Compound  System  Method  Remark  Result
TiO$_2$/GeO$_2$ superlattice (anatase structure, (001) orientation)  1 and 1 cation planes in turn, stress-free, space group I-4m2, the ideal anatase cell's axes a ≤ b, single domain at 0 K and fixed strain  r²SCAN+rVV10 with PBEsol's Born charges and ε∞  this method missed its lab check  average static permittivity ⟨ε$_s$⟩ 16.8; out-of-plane ε$_s$ 12.9; zero-frequency relative permittivity along a 18.7; static κ along the b axis 18.7; static ε$_r$ along c 12.9
polar orthorhombic (Pca21) HfO2 with La on 6.25% of the cation sites and compensating vacancies on 1.56% of the O sites  (111) film at -3% biaxial strain, one quasi-random Hf30La2O63 cell  PBEsol  not checked against measurements  direction-averaged clamped-strain static permittivity 23.3; ε$_{zz}$^S (static, z along the film normal) 25.9; mean electronic dielectric constant 5.11; static dielectric constant along the long a axis at fixed strain 20.1; static dielectric constant along b at fixed strain 24.0; clamped static relative permittivity along the polar axis c 25.8